Simulation summary

When BePd2 (space group I4/mmm) is calculated with DFT-PBEsol, the ρab (phonon-limited, 300 K) is 3.065 uOhm cm, the 300 K lattice-scattering resistivity along c is 5.326 uOhm cm, the electron-phonon mass enhancement parameter λ is 0.173 and the electronic mean free path ℓ at 300 K is 26.47 nm.
We ran DFT-PBEsol on Al4AsS3 (space group I4/mmm) (uniaxially strained by +3.6% along [001]) (remark: without LO-TO splitting) and found that its highest Γ-point phonon frequency is 309 1/cm.
We ran MACE-MPA-0 (machine-learned potential) on AlGaSSe2 (space group Cc) and found that its ΔEf is -0.76 eV atom⁻¹.
When CaY2SnO6 (space group R3) ((10-10) in-plane biaxial strain of +3%) is calculated with DFT-PBEsol (remark: without LO-TO splitting), the highest Γ-point phonon frequency is 565 1/cm.
When InAlWO6 (space group P-31c) ((0001) in-plane biaxial strain of +2%) is calculated with DFT-PBEsol (remark: without LO-TO splitting), the highest Γ-point phonon frequency is 788 1/cm.
When Y2ZrN3 (space group P-3m1) (at 16 gigapascals) is calculated with DFT (LDA), the mean density of states in a window of roughly ±0.2 eV centred on EF is 0.176 states/eV per atom.
We ran DFT (r2SCAN) on Ag4NiAu (space group P4/mmm) (on the lattice of Rh4NiAu) and found that its mean density of states in a window of roughly ±0.2 eV centred on EF is 0.362 states/eV per atom.
We ran PET-OMAD-S (machine-learned potential) on Nb2WAlC2 (space group P6_3mc) and found that its C44 is 152.1 GPa, its Poisson's ratio (Hill) is 0.258, its polycrystalline longitudinal elastic wave velocity vl is 6.291 km/s, its transverse wave speed cT in a polycrystalline solid is 3.593 km/s and its θD from the mean sound velocity is 508.2 K.
When Sc6O (space group P-31m) (under uniaxial strain of -4.5% in the [0001] direction, other dimensions fixed) is calculated with hybrid DFT (HSE06) (remark: without LO-TO splitting), the highest Γ-point phonon frequency is 371 1/cm.
We ran DFT (r2SCAN) on GaAl2N3 (space group P-3m1) (shear strain of +1.2% between the [0001] and [1-100] directions) (remark: without LO-TO splitting) and found that its highest Γ-point phonon frequency is 794 1/cm.
When Ti3Cu (space group P4/mmm) is calculated with DFT-PBEsol, the mean density of states in a window of roughly ±0.2 eV centred on EF is 0.892 states/eV per atom and the mean carrier speed at the Fermi energy is 2.167 10⁵ m/s.
We ran DFT (LDA) on SnCu (space group Cmcm) and found that its mean density of states in a window of roughly ±0.2 eV centred on EF is 0.344 states/eV per atom and its mean carrier speed at the Fermi energy is 10.86 10⁵ m/s.
In the lab, Sc2Se3 (Fddd) shows a band gap of 2.13 eV. When scandium(III) selenide (space group Pnma) is calculated with rVV10, the theoretical lowest direct band-gap energy E_dir is 0.265 eV.
We ran optB88-vdW on Ba2PtAgN (space group P4/mmm) and found that its mean density of states in a window of roughly ±0.2 eV centred on EF is 0.452 states/eV per atom.
When HfSn2Te6 (space group P-3m1) (+2% biaxial strain in the (0001) plane) is calculated with HSE06+D3(BJ), the volume is 30.1 Å3/atom.
We ran DFT-PBEsol on FrBaF3 (space group R3c) and found that its direction-averaged optical dielectric constant is 2.403, its isotropically averaged refractive index n(λ → ∞) is 1.550 and its signed birefringence (nε − nω) is -0.010.
We ran DFT-PBEsol on Ca3NbN3 (space group Cmcm) and found that its bulk modulus B0 is 85 GPa.
We ran DFT (r2SCAN) on Ga2AlP2As (space group P3m1) ((0001) in-plane biaxial strain of +3.6%) and found that its lattice parameter a is 4.049 Å, its lattice constant c is 9.432 Å, its ρ is 3.761 g cm⁻³, its mean distance to the closest neighbouring atom is 2.394 Å, its shortest Al–neighbor distance in the first coordination shell is 2.365 Å and its longest Al bond length in the first coordination shell is 2.469 Å.
When VPdS2 (space group R-3m) is calculated with hybrid DFT (HSE06), the volume is 15.5 Å3/atom.
We ran DFT-PBEsol on In3Ga2P2Sb3 (space group R3m) and found that its volume is 28.5 Å3/atom.
We ran DFT (r2SCAN) on Mg4GeSe5 (space group I4/m) ((001) in-plane biaxial strain of +0.5%) and found that its volume is 21.1 Å3/atom.
We ran SCAN+rVV10 on PtRh3 (space group P4/mmm) (at the lattice parameters of PtAu3) and found that its mean density of states in a window of roughly ±0.2 eV centred on EF is 1.677 states/eV per atom and its mean carrier speed at the Fermi energy is 3.478 10⁵ m/s.
When LiSbSe2 (space group R-3m) is calculated with DFT-PBEsol, the θD from the mean sound velocity is 262.1 K.
When ScAl3N4 (space group Amm2) ((010) plane strained biaxially by +2%, remaining dimensions unchanged) is calculated with hybrid DFT (HSE06), the theoretical band gap Eg is 4.14 eV.